Calculated properties

Task: estimate the DFT (r2SCAN) result for Al1 Si3 Y3 in Cmcm, #63.
Answer: mean Bader basin volume (Y) 16.5 Å³, mean Bader basin volume (Al) 16.2 Å³ and mean Bader basin volume (Si) 26.6 Å³

Q: What does DFT (r2SCAN) give for Al4 Ga3 Sr1 in P4/mmm, #123?
A: The mean Bader basin volume (Sr) is 19.4 Å³, the mean Bader basin volume (Ga) is 28.6 Å³ and the mean Bader basin volume (Al) is 14.1 Å³.

Q: What does r2SCAN+U give for Cl6 Cu1 Ni1 Tl2 in I4/mmm, #139?
A: The mean Bader basin volume (Tl) is 29.4 Å³, the mean Bader basin volume (Cu) is 10.9 Å³, the mean Bader basin volume (Ni) is 10.2 Å³ and the mean Bader basin volume (Cl) is 25.6 Å³.

Task: estimate the DFT (r2SCAN) result for TlHg3F7 in C2/m.
Answer: mean Bader basin volume (Tl) 27.4 Å³, mean Bader basin volume (Hg) 18.2 Å³ and mean Bader basin volume (F) 13.9 Å³

Q: What does DFT (r2SCAN) give for In1 Ni2 Sc2 in P4/mbm, #127?
A: The mean Bader basin volume (Sc) is 11.0 Å³, the mean Bader basin volume (Ni) is 18.9 Å³ and the mean Bader basin volume (In) is 24.5 Å³.

Q: What does r2SCAN+rVV10 give for Se4 Sr1 Y3 in Cmmm, #65?
A: The mean Bader basin volume (Sr) is 17.9 Å³, the mean Bader basin volume (Y) is 16.5 Å³ and the mean Bader basin volume (Se) is 33.0 Å³.

Q: What does DFT (r2SCAN) give for CaIr4Ge6 in I-42m?
A: The mean Bader basin volume (Ca) is 12.9 Å³, the mean Bader basin volume (Ir) is 20.7 Å³ and the mean Bader basin volume (Ge) is 16.6 Å³.

Task: estimate the DFT (r2SCAN) result for Zr8Sn4CN3 in P-3m1.
Answer: mean Bader basin volume (Zr) 14.4 Å³, mean Bader basin volume (Sn) 27.9 Å³, mean Bader basin volume (C) 14.5 Å³ and mean Bader basin volume (N) 12.8 Å³

Task: estimate the r2SCAN+rVV10 result for Mn2 Pt1 Te6 in P$\bar{3}$1m, #162.
Answer: mean Bader basin volume (Mn) 12.6 Å³, mean Bader basin volume (Pt) 20.5 Å³ and mean Bader basin volume (Te) 31.6 Å³

Q: What does DFT (r2SCAN) give for Ga1 Nb5 Si2 in I4/mcm, #140?
A: The mean Bader basin volume (Nb) is 15.4 Å³, the mean Bader basin volume (Ga) is 16.0 Å³ and the mean Bader basin volume (Si) is 18.7 Å³.

Q: What does r2SCAN+rVV10 give for B1 Ta4 Te8 in Pbam, #55?
A: The mean Bader basin volume (Ta) is 14.4 Å³, the mean Bader basin volume (B) is 13.2 Å³ and the mean Bader basin volume (Te) is 33.8 Å³.

Task: estimate the DFT (r2SCAN) result for Np1 O6 Pa1 Tl1 in Imma, #74.
Answer: mean Bader basin volume (Tl) 37.8 Å³, mean Bader basin volume (Pa) 15.9 Å³, mean Bader basin volume (Np) 14.1 Å³ and mean Bader basin volume (O) 17.0 Å³

Q: What does DFT (r2SCAN) give for bismuth oxide in P1, #1?
A: The mean Bader basin volume (Bi) is 20.9 Å³ and the mean Bader basin volume (O) is 15.0 Å³.

Task: estimate the r2SCAN+U result for F8 Li5 Ni1 in Cmmm, #65.
Answer: mean Bader basin volume (Li) 2.9 Å³, mean Bader basin volume (Ni) 6.9 Å³ and mean Bader basin volume (F) 14.0 Å³

Q: What does r2SCAN+U give for Fr2 I6 Li1 Pu1 in Fm$\bar{3}$m, #225?
A: The mean Bader basin volume (Fr) is 48.6 Å³, the mean Bader basin volume (Li) is 4.3 Å³, the mean Bader basin volume (Pu) is 22.6 Å³ and the mean Bader basin volume (I) is 54.1 Å³.

Task: estimate the DFT (r2SCAN) result for Fe2 In1 Nb1 in P4/mmm, #123.
Answer: mean Bader basin volume (Nb) 15.6 Å³, mean Bader basin volume (Fe) 14.1 Å³ and mean Bader basin volume (In) 17.6 Å³

Task: estimate the DFT (r2SCAN) result for Ir1 Ni6 Zn1 in P4/mmm, #123.
Answer: mean Bader basin volume (Ni) 10.7 Å³, mean Bader basin volume (Ir) 15.9 Å³ and mean Bader basin volume (Zn) 10.7 Å³

Q: What does r2SCAN+rVV10 give for Li1 Rb2 Te2 Tl1 in Ibam, #72?
A: The mean Bader basin volume (Rb) is 31.4 Å³, the mean Bader basin volume (Li) is 4.4 Å³, the mean Bader basin volume (Tl) is 31.8 Å³ and the mean Bader basin volume (Te) is 59.1 Å³.

Q: What does DFT (r2SCAN) give for F5 K2 Pd1 Rb1 in P4/mbm, #127?
A: The mean Bader basin volume (Rb) is 26.0 Å³, the mean Bader basin volume (K) is 18.0 Å³, the mean Bader basin volume (Pd) is 19.5 Å³ and the mean Bader basin volume (F) is 15.5 Å³.

Task: estimate the r2SCAN+U+rVV10 result for Br7 Mn2 Tl2 in P$\bar{1}$, #2.
Answer: mean Bader basin volume (Tl) 29.8 Å³, mean Bader basin volume (Mn) 12.9 Å³ and mean Bader basin volume (Br) 35.8 Å³

Q: What does DFT (r2SCAN) give for Eu2 In1 Pt2 in C2/c, #15?
A: The mean Bader basin volume (Eu) is 20.3 Å³, the mean Bader basin volume (Pt) is 27.0 Å³ and the mean Bader basin volume (In) is 24.4 Å³.

Task: estimate the DFT (r2SCAN) result for Sr2MgZn2Sn2(PO4)4 in P1.
Answer: mean Bader basin volume (Sr) 18.4 Å³, mean Bader basin volume (Mg) 5.4 Å³, mean Bader basin volume (Zn) 14.7 Å³, mean Bader basin volume (Sn) 24.8 Å³, mean Bader basin volume (P) 2.8 Å³ and mean Bader basin volume (O) 16.7 Å³

Q: What does DFT (r2SCAN) give for Ir1 Mn1 Si2 Y1 in I$\bar{4}$m2, #119?
A: The mean Bader basin volume (Y) is 14.6 Å³, the mean Bader basin volume (Mn) is 11.9 Å³, the mean Bader basin volume (Ir) is 23.3 Å³ and the mean Bader basin volume (Si) is 15.9 Å³.

Q: What does DFT (r2SCAN) give for Ta3Al3B in Fd-3m?
A: The mean Bader basin volume (Ta) is 15.9 Å³, the mean Bader basin volume (Al) is 15.1 Å³ and the mean Bader basin volume (B) is 11.8 Å³.